{"compound": "Ru3CuAl2", "space_group": "P-3m1", "system": "(10-10) surface, 10.9 Å film", "method": "PBEsol", "density of states within about 0.2 eV of the Fermi level [states/eV per atom]": 0.834}
{"compound": "Y3Cu2Al(110)", "space_group": "P4/mmm, tetragonal", "system": "9.7 Å thin film", "method": "OFR2", "density of states within about 0.2 eV of the Fermi level [states/eV per atom]": 0.867}
{"compound": "Hf6CuZn5(001)", "space_group": "Immm, orthorhombic", "system": "6.9 Å thin film", "method": "HSE06", "density of states within about 0.2 eV of the Fermi level [states/eV per atom]": 0.586}
{"compound": "Fe2CoGe", "space_group": "F-43m", "system": "(110) surface, 8.0 Å film", "method": "HSE06", "density of states within about 0.2 eV of the Fermi level [states/eV per atom]": 0.280, "spin polarisation near the Fermi level [%]": 18.28, "largest spin moment on one atom [μB]": 3.215}
{"compound": "Mg4Sn3(100)", "space_group": "Immm, orthorhombic", "system": "8.1 Å thin film", "method": "r2SCAN", "density of states within about 0.2 eV of the Fermi level [states/eV per atom]": 0.431}
{"compound": "Zr8Sn", "space_group": "I4/mmm", "method": "HISS", "density of states within about 0.2 eV of the Fermi level [states/eV per atom]": 0.817}
{"compound": "Au2SnSb2(11-20)", "space_group": "R-3m, rhombohedral", "system": "8.2 Å thin film", "method": "MS-B86bl", "remark": "doubtful", "density of states within about 0.2 eV of the Fermi level [states/eV per atom]": 0.379}
{"compound": "La2PdIn2", "space_group": "C2/m, monoclinic", "method": "TASK", "density of states within about 0.2 eV of the Fermi level [states/eV per atom]": 0.579}
{"compound": "BaZnAl3", "system": "(100) surface slab, thickness t ≈ 13 Å", "method": "vdW-DF3-opt1", "remark": "doubtful", "density of states within about 0.2 eV of the Fermi level [states/eV per atom]": 0.467}
{"compound": "Mg3La3PdIn2", "system": "(10-10) film, about 13 Å thick (on the ordered crystal's own axes), with Sn for the outermost In", "method": "MS0", "density of states within about 0.2 eV of the Fermi level [states/eV per atom]": 0.868}
{"compound": "Sr6MgAg", "system": "(100) surface slab, approximately 9 Å in thickness, {110}-oriented with respect to the parent tetragonal axes", "method": "r2SCAN", "density of states within about 0.2 eV of the Fermi level [states/eV per atom]": 1.175}
{"compound": "PuCu2Si2", "space_group": "I4/mmm, tetragonal", "method": "HSE06", "remark": "not the ground state", "density of states within about 0.2 eV of the Fermi level [states/eV per atom]": 0.185, "spin polarisation near the Fermi level [%]": -0.27, "largest spin moment on one atom [μB]": 4.747}
{"compound": "NiCu2Al3", "space_group": "P4/mmm, tetragonal", "method": "HSE06", "density of states within about 0.2 eV of the Fermi level [states/eV per atom]": 0.153}
{"compound": "PtNi2Cu5(100)", "space_group": "I4/mmm, tetragonal", "system": "9.0 Å thin film", "method": "BEEF-vdW", "remark": "doubtful", "density of states within about 0.2 eV of the Fermi level [states/eV per atom]": 0.974}
{"compound": "Zr2O", "space_group": "Pnnm, orthorhombic", "method": "r²SCAN+D3(BJ)-ATM", "density of states within about 0.2 eV of the Fermi level [states/eV per atom]": 0.407}
{"compound": "VCoNi2Si5(100)", "space_group": "Imm2, orthorhombic", "system": "7.6 Å thin film", "method": "PBEsol", "density of states within about 0.2 eV of the Fermi level [states/eV per atom]": 0.382}
{"compound": "HfV2Ga4(101)", "space_group": "I4/mmm, tetragonal", "system": "12.0 Å thin film", "method": "r²SCAN+D3(BJ)-ATM+SOC", "density of states within about 0.2 eV of the Fermi level [states/eV per atom]": 0.573}
{"compound": "Fe3Ir8", "space_group": "C2/m", "system": "(100) surface, 4.1 Å film", "method": "PBEsol", "density of states within about 0.2 eV of the Fermi level [states/eV per atom]": 1.508, "spin polarisation near the Fermi level [%]": 5.67, "largest spin moment on one atom [μB]": 2.605}
{"compound": "Ti6Sn2O", "space_group": "Fm-3m", "system": "(111) surface, 14.3 Å film", "method": "BEEF-vdW", "density of states within about 0.2 eV of the Fermi level [states/eV per atom]": 1.323}
{"compound": "Mg2ScSn3", "system": "(100) surface slab, approximately 9 Å in thickness, {110}-oriented in the parent tetragonal frame, cadmium in place of the outermost magnesium", "method": "HSE06", "remark": "doubtful", "density of states within about 0.2 eV of the Fermi level [states/eV per atom]": 0.518}
{"compound": "Si2C(110)", "space_group": "P2/m, monoclinic", "system": "7.7 Å thin film", "method": "SCAN+rVV10", "density of states within about 0.2 eV of the Fermi level [states/eV per atom]": 0.188}
{"compound": "LaRhAsO(100)", "space_group": "P4/nmm, tetragonal", "system": "6.1 Å thin film", "method": "PBEsol", "density of states within about 0.2 eV of the Fermi level [states/eV per atom]": 0.488}
{"compound": "Ag2TcI6", "space_group": "R-3, rhombohedral", "system": "freestanding sheet, 1-layer slab", "method": "r²SCAN+rVV10", "density of states within about 0.2 eV of the Fermi level [states/eV per atom]": 1.324}
{"compound": "LaCo2Ga5(100)", "space_group": "Immm, orthorhombic", "system": "4.0 Å thin film", "method": "LDA", "density of states within about 0.2 eV of the Fermi level [states/eV per atom]": 0.673}